Calculations on the complex formed by vanadium incorporated on the Si sublattice and a Si-on-C antisite in 4H-SiC (4H polytype, charge 0, spin 1/2, on the quasi-cubic site of C and the quasi-cubic site of Si, about C1 symmetry, nucleus: Si with 3 C at 1.88 to 1.89 Å and 1 Si at 2.19 Å, 3.77 Å from the atom with the most spin) with r²SCAN on HSE06 geometries yield an atomic spin population (Voronoi partitioning) of 0.011 electrons.
With DD-PBE0 on HSE06 geometries, we obtain for a nearest-neighbor Sc(Hf)–C(O) pair in monoclinic HfO2 (charge 0, spin 1/2, on the O site with 3 Hf at a mean 2.08 Å, about C1 symmetry, nucleus: Hf with 6 O at 2.01 to 2.29 Å and 1 C at 2.49 Å, 2.49 Å from the atom with the most spin) an atomic spin population (Voronoi partitioning) of 0.073 electrons.